We ran PBEsol on HfO2: monoclinic HfO2 with 1 N, 1 Si and 1 H added, and 1 O removed, in charge state +2, structure f1382e and found that its energy from the start is -0.67 eV. When Si: the Si(001) surface with 1 Cl, 2 F and 1 H added, structure 50e5e0 is calculated with PBEsol, the energy from the start is -1.72 eV.